Task: estimate the RPBE result for Si substituting for Mo at the Σ5 (310)[001] symmetric tilt grain boundary in bcc Mo (0.31 nm² of boundary per Si atom, tensile test along the boundary normal at T = 0 K, in-plane lattice constants held fixed, 52-site bicrystal, shortest in-plane dimension 5.2 Å, boundary separation 13 Å) (remark: not checked against measurements; too small to tell from the scatter between runs).
Answer: change in ideal tensile strength (ITS) with respect to the undoped grain boundary -3.5 %